Calculated properties

Q: What does WC give for Pb6SSeTe4 [Cm] (-3% biaxial strain in the (100) plane)?
A: The calculated Eg is 0.52 eV.

Task: estimate the DFT-PBEsol result for monoclinic Ag2Ga2STe3 [Pm] (P1 order with 50% unlike pairs).
Answer: average volume per atom 27.9 Å³/atom

Q: What does rev-vdW-DF2 give for rhombohedral SnGe4Se4Te [R3m]?
A: The average volume per atom is 24.8 Å³/atom.

Task: estimate the CHGNet 0.3.0 (machine-learned potential) result for orthorhombic Ba3Cu2O5 [Immm] (remark: without LO-TO splitting).
Answer: highest optical phonon frequency at Γ 432 cm^-1